Simulation summary

Compound & Space group & System & Functional & Remark & out-of-plane strain normal to (0001) [%] \\
\hline
Zn3TlPAs2 & P-6m2 & +0.5% biaxial strain in the (0001) plane & r²SCAN & - & -0.411 \\
Sc6InN7 & R-3m & -1.5% biaxial strain in the (0001) plane & PBEsol & - & 0.734 \\
CuGaO2 & R3m & +1.5% biaxial strain in the (0001) plane & PBEsol & - & -1.661 \\
hexagonal Cr$_{3}$C$_{2}$N & P$\bar{6}$2m & -1.6% biaxial strain in the (0001) plane & PBE & doubtful & 0.660 \\